Relaxed structures from a DFT study of interstitial Zn at the perfect screw dislocation in GaAs (F-43m)

They can include metastable forms and reference structures, such as a clean host or a free molecule. Learned potentials proposed many of the starting structures, and made any amorphous part.

The defect in the dipole's cell (As288Ga288Zn, charge +1), relaxed in r2SCAN:
577
Lattice="21.2493 -19.6576 2.0034 20.655 19.6576 -2.0062 0 0 16.0337" pbc="T T T"
Ga 30.101 10.228 -0.981
As 13.836 9.349 -0.761
As 27.775 9.445 -0.772
Ga 13.834 6.893 -0.678
As 25.461 6.174 -0.555
Ga 16.149 10.18 -0.604
Ga 23.119 10.262 -0.571
As 16.148 12.636 -0.58
Ga 25.427 13.564 -0.605
As 18.507 6.122 -0.5
Ga 20.815 6.965 -0.481
As 20.806 9.42 -0.533
As 23.112 12.72 -0.516
Ga 18.458 13.476 -0.486
Ga 25.475 3.719 -0.382
As 23.167 2.882 -0.293
Ga 18.535 3.669 -0.345
As 18.436 15.93 -0.349
Ga 20.736 16.784 -0.311
Ga 16.426 0.377 -0.033
Ga 23.183 0.434 0.003
Ga 40.723 0.4 0.004
As 20.66 19.234 -0.049
As 27.753 -0.403 0.082
Ga 5.79 0.484 0.109
As 25.682 -3.672 0.424
Ga 14.118 -2.957 0.391
As 5.686 2.923 0.386
Ga 35.979 3.616 0.426
Ga 27.99 -2.824 0.524
Ga 29.94 0.502 0.649
As 33.668 2.762 0.614
Ga 8.001 3.694 0.625
As 11.849 -3.885 0.696
As 8.006 6.16 0.741
Ga 11.806 -6.3 0.773
As 30.404 -6.953 0.855
Ga 31.278 6.955 0.893
As 10.334 9.394 0.989
As 31.285 9.413 0.975
As 9.455 -6.973 1.114
Ga 10.326 6.934 1.071
Ga 32.72 -6.165 1.188
As 28.933 6.248 1.207
Ga 12.666 10.162 1.206
As 32.713 -3.694 1.254
As 12.727 2.782 1.339
Ga 28.939 3.822 1.292
Ga 26.609 10.286 1.27
As 26.612 12.747 1.348
As 15.017 6.086 1.371
As 17.322 9.377 1.417
As 24.292 9.457 1.416
Ga 14.982 13.444 1.414
Ga 7.042 -2.766 1.521
Ga 15.03 3.629 1.53
As 21.984 6.158 1.533
Ga 17.329 6.92 1.48
Ga 24.295 7.001 1.453
Ga 19.634 10.215 1.471
As 19.625 12.671 1.511
Ga 21.934 13.514 1.511
As 4.74 -3.635 1.573
Ga 35.032 -2.926 1.561
As 26.653 2.896 1.616
As 10.716 -0.569 1.667
As 19.702 2.85 1.699
Ga 22 3.703 1.689
As 21.902 15.967 1.664
As 34.924 -0.476 1.887
Ga 12.95 0.368 1.929
As 17.486 -0.456 2.046
Ga 2.282 0.44 1.993
Ga 19.77 0.403 2.007
Ga 26.577 0.429 2.01
Ga 37.239 0.375 1.987
As 24.312 -0.401 2.051
As 6.963 -0.331 2.09
As 20.005 -16.808 2.284
Ga 22.307 -15.954 2.304
As 22.185 -3.697 2.314
Ga 17.562 -2.908 2.293
As 22.281 -13.5 2.447
As 15.263 -3.754 2.414
Ga 24.483 -2.845 2.362
As 37.177 2.816 2.374
Ga 4.532 3.73 2.408
Ga 17.623 -12.743 2.49
Ga 24.592 -12.664 2.523
As 17.615 -10.285 2.546
Ga 19.928 -9.447 2.5
As 19.915 -6.991 2.455
Ga 15.273 -6.208 2.546
Ga 22.223 -6.151 2.463
As 15.307 -13.579 2.587
As 24.589 -10.205 2.557
As 26.906 -6.908 2.623
As 29.256 -3.623 2.637
Ga 10.611 -2.914 2.616
Ga 26.903 -9.364 2.692
As 9.175 3.012 2.727
Ga 32.476 3.671 2.745
Ga 12.961 -9.478 2.757
As 12.963 -7.028 2.774
Ga 29.235 -6.097 2.797
As 32.474 6.128 2.831
Ga 30.109 10.258 3.03
Ga 9.078 0.607 3.071
Ga 29.942 0.681 3.119
As 11.521 6.103 3.142
As 33.924 -7.048 3.184
Ga 8.286 -6.098 3.181
Ga 11.523 3.637 3.239
Ga 27.759 7.052 3.244
Ga 31.578 -2.923 3.295
As 30.119 3.088 3.286
Ga 13.842 6.902 3.336
As 13.838 9.357 3.254
As 27.773 9.497 3.251
As 8.313 -3.628 3.358
Ga 16.153 10.183 3.406
Ga 23.118 10.255 3.438
As 16.151 12.639 3.43
Ga 25.424 13.552 3.397
As 36.229 -3.758 3.541
As 18.502 6.113 3.512
As 25.459 6.197 3.453
Ga 20.813 6.958 3.53
As 20.805 9.414 3.477
As 23.11 12.711 3.491
Ga 18.46 13.479 3.523
Ga 3.546 -2.832 3.635
As 16.218 2.812 3.6
Ga 25.469 3.742 3.589
Ga 38.528 -2.908 3.676
As 23.171 2.892 3.713
Ga 18.528 3.657 3.672
As 18.439 15.934 3.663
Ga 20.737 16.789 3.702
As 38.472 -0.455 3.927
As 3.392 -0.393 3.977
As 20.939 -0.425 4.033
As 27.866 -0.326 4.015
Ga 16.267 0.374 3.996
Ga 23.204 0.445 4.021
Ga 33.93 0.377 4.011
Ga 40.76 0.403 3.987
As 20.66 19.239 3.973
As 13.939 -0.48 4.085
Ga 5.658 0.44 4.067
As 31.701 -0.577 4.244
As 23.479 -16.77 4.284
Ga 18.83 -15.997 4.321
As 18.73 -3.727 4.311
Ga 21.028 -2.875 4.29
As 25.689 -3.639 4.42
Ga 14.078 -2.925 4.401
As 5.709 2.907 4.395
Ga 35.999 3.64 4.44
As 18.801 -13.541 4.472
As 25.759 -13.474 4.534
Ga 21.112 -12.697 4.46
As 21.102 -10.24 4.505
Ga 23.416 -9.401 4.545
As 16.449 -7.019 4.536
As 23.407 -6.942 4.49
Ga 18.756 -6.181 4.453
Ga 27.994 -2.774 4.492
Ga 14.147 -12.752 4.637
Ga 16.456 -9.473 4.568
Ga 25.721 -6.1 4.583
As 33.697 2.789 4.617
Ga 28.072 -12.657 4.707
As 14.144 -10.302 4.712
As 28.073 -10.204 4.716
As 11.744 -3.658 4.684
Ga 7.996 3.831 4.684
Ga 11.758 -6.143 4.774
As 7.984 6.252 4.763
Ga 30.4 -9.429 4.942
As 30.409 -6.973 4.856
Ga 31.282 6.969 4.898
As 10.336 9.407 4.997
As 31.288 9.425 4.98
As 9.449 -6.938 5.131
Ga 10.329 6.95 5.076
Ga 32.763 -6.304 5.175
As 32.811 -3.885 5.219
As 28.933 6.271 5.22
Ga 12.671 10.154 5.234
Ga 28.901 3.844 5.293
Ga 26.597 10.303 5.291
As 12.719 2.735 5.379
As 15.01 6.073 5.386
As 17.321 9.375 5.427
As 24.289 9.455 5.431
As 26.596 12.752 5.367
Ga 14.988 13.438 5.431
Ga 7.06 -2.808 5.496
As 21.986 6.159 5.546
Ga 17.324 6.916 5.491
Ga 24.294 6.999 5.469
Ga 19.635 10.217 5.48
As 19.628 12.674 5.522
Ga 21.94 13.519 5.52
As 4.745 -3.653 5.575
Ga 35.082 -2.961 5.558
As 26.632 2.946 5.611
Ga 15.026 3.609 5.551
Ga 9.04 0.556 5.677
As 19.716 2.852 5.712
Ga 22.017 3.705 5.702
As 21.912 15.976 5.672
As 35.155 -0.509 5.894
Ga 26.667 0.502 5.949
As 17.513 -0.455 6.003
As 6.83 -0.388 6.023
As 24.394 -0.377 6.044
Ga 2.293 0.44 6.037
Ga 19.8 0.404 6.001
Ga 37.397 0.377 5.992
Ga 12.849 0.331 6.146
As 20.01 -16.808 6.289
Ga 22.311 -15.959 6.308
As 22.206 -3.681 6.327
Ga 17.564 -2.904 6.292
As 15.265 -3.754 6.397
Ga 24.508 -2.825 6.371
As 37.201 2.81 6.375
Ga 4.531 3.729 6.39
As 22.285 -13.504 6.453
Ga 17.633 -12.73 6.501
Ga 24.595 -12.664 6.532
Ga 19.936 -9.436 6.511
As 19.925 -6.979 6.467
Ga 15.278 -6.208 6.542
Ga 22.235 -6.137 6.473
As 15.32 -13.561 6.604
As 17.624 -10.273 6.559
As 24.585 -10.209 6.564
As 26.896 -6.932 6.622
As 29.215 -3.668 6.604
Ga 12.963 -9.469 6.732
Ga 26.903 -9.39 6.692
As 12.96 -7.016 6.723
As 9.168 2.869 6.66
Ga 32.462 3.665 6.731
Ga 29.219 -6.129 6.792
Ga 10.609 -3.011 6.829
As 31.688 -0.604 6.767
As 32.468 6.126 6.834
Ga 30.105 10.25 7.042
Ga 31.557 -3.035 7.095
As 10.694 -0.587 7.091
As 11.504 6.102 7.146
As 33.932 -7.062 7.221
Ga 8.266 -6.101 7.204
As 30.101 3.029 7.209
Ga 11.476 3.64 7.214
Ga 13.834 6.891 7.348
Ga 27.757 7.063 7.256
As 13.836 9.346 7.272
As 27.769 9.5 7.263
As 8.27 -3.645 7.399
Ga 16.15 10.178 7.417
Ga 23.121 10.264 7.45
As 16.149 12.634 7.446
Ga 25.428 13.562 7.42
As 18.508 6.126 7.521
As 25.465 6.195 7.471
Ga 20.818 6.968 7.54
As 20.808 9.423 7.488
As 23.112 12.721 7.505
Ga 18.458 13.475 7.535
As 36.233 -3.766 7.567
Ga 3.561 -2.825 7.642
As 16.242 2.818 7.615
Ga 25.492 3.739 7.632
Ga 38.531 -2.915 7.691
As 23.192 2.891 7.733
Ga 18.539 3.674 7.677
As 18.436 15.93 7.679
Ga 20.736 16.785 7.711
Ga 33.83 0.322 7.818
Ga 29.939 0.682 7.803
As 38.498 -0.466 7.972
As 3.486 -0.381 8
As 27.787 -0.389 8.011
Ga 16.427 0.382 7.994
Ga 23.289 0.445 8.048
Ga 40.765 0.403 8.015
As 20.659 19.234 7.982
As 14.187 -0.501 8.069
As 20.978 -0.409 8.052
Ga 5.789 0.483 8.128
As 23.476 -16.767 8.297
Ga 18.843 -15.989 8.331
As 18.733 -3.712 8.319
Ga 21.038 -2.862 8.3
As 25.701 -3.65 8.428
Ga 14.122 -2.951 8.41
As 5.686 2.923 8.404
Ga 35.981 3.601 8.433
As 18.81 -13.536 8.479
As 25.762 -13.473 8.545
Ga 21.119 -12.695 8.466
As 21.107 -10.239 8.513
As 16.444 -7.006 8.546
As 23.41 -6.944 8.498
Ga 18.756 -6.17 8.462
Ga 28.022 -2.829 8.517
Ga 14.139 -12.733 8.645
Ga 16.451 -9.464 8.577
Ga 23.419 -9.401 8.555
Ga 25.723 -6.11 8.588
As 33.66 2.731 8.59
Ga 8.001 3.696 8.643
As 14.129 -10.272 8.719
As 28.071 -10.188 8.74
As 11.853 -3.876 8.715
Ga 28.068 -12.636 8.75
Ga 11.811 -6.29 8.792
As 8.006 6.162 8.758
As 30.4 -6.957 8.862
Ga 31.297 6.975 8.906
Ga 30.402 -9.419 8.953
As 10.33 9.402 9.006
As 31.295 9.428 8.992
As 9.458 -6.956 9.134
Ga 10.325 6.94 9.087
Ga 32.734 -6.215 9.158
As 32.753 -3.763 9.162
As 28.95 6.284 9.218
Ga 12.658 10.184 9.23
Ga 28.981 3.87 9.293
Ga 26.61 10.29 9.315
As 12.725 2.785 9.357
As 15.014 6.091 9.396
As 17.32 9.38 9.44
As 24.292 9.46 9.441
As 26.613 12.749 9.38
Ga 14.969 13.453 9.432
Ga 7.041 -2.765 9.541
Ga 15.027 3.634 9.55
Ga 17.327 6.924 9.499
Ga 24.296 7.005 9.48
Ga 19.632 10.218 9.491
As 19.622 12.673 9.534
Ga 21.931 13.516 9.532
As 4.739 -3.636 9.596
Ga 35.051 -2.925 9.554
As 26.706 2.942 9.638
As 21.987 6.16 9.554
As 10.712 -0.566 9.684
As 19.713 2.852 9.717
Ga 22.013 3.705 9.71
As 21.898 15.968 9.687
As 34.989 -0.475 9.85
Ga 12.944 0.371 9.947
Ga 2.281 0.438 10.018
Ga 19.797 0.405 10.022
Ga 37.286 0.368 9.967
As 17.505 -0.45 10.062
As 24.501 -0.368 10.105
As 6.96 -0.33 10.111
Ga 26.819 0.498 10.062
Ga 30.643 0.84 10.102
As 20.013 -16.806 10.302
Ga 22.312 -15.952 10.322
As 22.223 -3.675 10.332
Ga 17.572 -2.903 10.309
As 15.271 -3.748 10.43
Ga 24.535 -2.827 10.391
As 37.172 2.806 10.387
Ga 4.532 3.731 10.426
As 22.283 -13.498 10.464
Ga 17.625 -12.744 10.505
Ga 24.593 -12.664 10.54
Ga 19.934 -9.44 10.516
As 19.928 -6.98 10.471
Ga 22.24 -6.135 10.48
As 15.309 -13.587 10.598
As 17.62 -10.283 10.562
As 24.588 -10.206 10.574
As 26.899 -6.914 10.636
Ga 15.281 -6.201 10.563
Ga 10.61 -2.912 10.635
Ga 26.9 -9.369 10.706
As 29.221 -3.636 10.652
As 9.174 3.015 10.745
Ga 32.504 3.674 10.741
Ga 12.971 -9.468 10.774
As 12.97 -7.02 10.792
Ga 29.223 -6.105 10.806
As 32.486 6.126 10.837
Ga 31.578 -3.007 11.128
Ga 9.075 0.61 11.089
Ga 30.11 10.248 11.052
As 33.904 -7.019 11.21
Ga 8.287 -6.095 11.204
As 30.172 2.964 11.205
As 11.519 6.109 11.159
Ga 11.521 3.642 11.256
Ga 27.782 6.999 11.29
As 13.827 9.38 11.278
As 27.783 9.458 11.284
As 8.312 -3.626 11.378
Ga 13.836 6.919 11.356
Ga 16.146 10.193 11.424
Ga 25.422 13.553 11.421
As 31.813 -0.634 11.515
As 18.5 6.113 11.527
As 25.464 6.189 11.477
Ga 20.81 6.959 11.546
As 20.803 9.414 11.494
Ga 23.115 10.255 11.459
As 16.137 12.65 11.451
As 23.109 12.711 11.511
Ga 18.449 13.484 11.542
As 36.203 -3.75 11.565
As 16.216 2.81 11.613
Ga 25.489 3.736 11.622
Ga 38.508 -2.905 11.697
Ga 3.543 -2.832 11.658
As 23.187 2.888 11.731
Ga 18.526 3.658 11.683
As 18.42 15.94 11.685
Ga 20.723 16.79 11.722
As 38.44 -0.454 11.959
As 3.388 -0.393 12.003
As 20.977 -0.423 12.038
Ga 16.262 0.371 12.002
Ga 23.259 0.439 12.03
Ga 33.947 0.371 11.982
Ga 40.736 0.398 12.016
As 20.639 19.239 12
As 13.935 -0.482 12.097
Ga 5.655 0.441 12.09
As 28.023 -0.343 12.24
As 23.479 -16.771 12.304
Ga 18.823 -15.998 12.336
As 18.741 -3.725 12.325
Ga 21.041 -2.875 12.303
Ga 14.076 -2.927 12.416
As 5.709 2.909 12.414
As 18.799 -13.542 12.489
Ga 21.11 -12.699 12.476
As 21.101 -10.242 12.523
As 23.406 -6.946 12.51
Ga 18.761 -6.18 12.469
As 25.703 -3.655 12.451
Ga 35.977 3.621 12.461
As 25.76 -13.473 12.551
Ga 14.157 -12.754 12.65
Ga 16.459 -9.473 12.584
Ga 23.415 -9.404 12.562
As 16.453 -7.019 12.552
Ga 25.721 -6.112 12.605
Ga 28.01 -2.799 12.572
As 33.67 2.768 12.639
Ga 28.073 -12.653 12.724
As 14.148 -10.305 12.727
As 28.073 -10.199 12.733
As 11.742 -3.662 12.7
Ga 7.995 3.834 12.703
Ga 11.757 -6.147 12.792
As 7.985 6.256 12.781
As 30.401 -6.957 12.872
Ga 31.277 6.921 12.915
Ga 30.398 -9.415 12.958
As 10.333 9.418 13.014
As 31.28 9.386 12.996
Ga 10.33 6.959 13.093
As 9.448 -6.946 13.15
Ga 32.737 -6.219 13.192
As 32.731 -3.783 13.225
Zn 30.267 -0.08 13.235
As 28.966 6.093 13.23
Ga 12.656 10.201 13.252
Ga 26.601 10.286 13.309
As 12.718 2.734 13.393
Ga 28.947 3.605 13.401
As 15.008 6.073 13.397
As 17.318 9.376 13.441
As 24.288 9.449 13.446
As 26.598 12.739 13.385
Ga 7.059 -2.808 13.515
Ga 17.321 6.917 13.505
Ga 24.292 6.992 13.487
Ga 19.631 10.218 13.495
As 19.625 12.675 13.535
Ga 14.97 13.456 13.45
Ga 21.937 13.52 13.535
As 4.745 -3.652 13.595
Ga 35.028 -2.943 13.572
As 26.615 2.874 13.642
Ga 15.023 3.608 13.563
As 21.982 6.155 13.559
Ga 9.04 0.556 13.695
As 19.708 2.849 13.719
Ga 22.01 3.701 13.711
As 21.91 15.976 13.685
As 17.502 -0.463 14.002
As 35.043 -0.5 13.951
As 6.832 -0.388 14.041
Ga 19.785 0.399 13.987
Ga 26.632 0.428 14.041
Ga 37.312 0.363 14.02
As 24.359 -0.408 14.092
Ga 2.277 0.44 14.059
Ga 12.847 0.328 14.16
As 20 -16.811 14.307
Ga 22.303 -15.962 14.325
As 22.197 -3.696 14.346
Ga 17.558 -2.912 14.301
As 15.259 -3.763 14.41
Ga 24.5 -2.852 14.397
As 37.182 2.804 14.399
Ga 4.528 3.729 14.407
As 22.282 -13.507 14.47
Ga 17.625 -12.74 14.519
Ga 24.593 -12.666 14.549
Ga 19.93 -9.445 14.529
As 19.918 -6.988 14.485
Ga 22.228 -6.15 14.493
As 15.312 -13.577 14.621
As 17.617 -10.282 14.577
As 24.584 -10.212 14.582
As 26.896 -6.935 14.646
Ga 15.272 -6.218 14.557
Ga 12.955 -9.49 14.748
Ga 26.903 -9.392 14.712
As 12.954 -7.033 14.738
As 29.221 -3.67 14.667
As 9.169 2.87 14.676
Ga 29.219 -6.126 14.821
Ga 10.608 -3.015 14.846
Ga 32.403 3.62 14.805
As 32.451 6.09 14.86
As 10.695 -0.589 15.108
As 33.9 -7 15.249
Ga 8.265 -6.107 15.221
Ga 31.548 -2.95 15.189
Ga 11.477 3.64 15.229
As 11.504 6.102 15.16
Ga 27.775 6.99 15.246
As 31.549 -0.53 15.265
As 8.27 -3.651 15.415
As 30.116 2.778 15.385
As 36.197 -3.748 15.585
As 16.239 2.812 15.626
Ga 38.502 -2.908 15.712
Ga 3.558 -2.822 15.657
Ga 33.749 0.357 15.926
As 38.44 -0.46 16.004
As 3.487 -0.379 16.013
As 14.186 -0.507 16.081
As 20.902 -0.426 16.051
As 23.471 -16.767 16.314
Ga 18.827 -15.998 16.348
As 18.713 -3.726 16.333
Ga 21.013 -2.877 16.31
As 18.802 -13.544 16.498
Ga 21.112 -12.703 16.483
As 21.101 -10.247 16.531
As 23.401 -6.956 16.519
Ga 18.743 -6.182 16.478
As 25.761 -13.473 16.562
Ga 16.439 -9.478 16.594
Ga 23.413 -9.411 16.572
As 16.432 -7.019 16.562
Ga 25.713 -6.124 16.611
Ga 14.123 -12.758 16.664
As 14.117 -10.292 16.737
Ga 28.068 -12.635 16.769
As 28.073 -10.186 16.76
Ga 30.405 -9.415 16.975
